Al4FeGe2Y2 (#139) was studied in SevenNet-0 (machine-learned potential), where its elastic constant C44 equals 24.13 GPa, its Poisson's ratio (Hill average) equals 0.344, its longitudinal speed of sound in a polycrystal equals 5.163 km/s, its transverse speed of sound in a polycrystal equals 2.517 km/s and its elastic Debye temperature equals 316.5 K.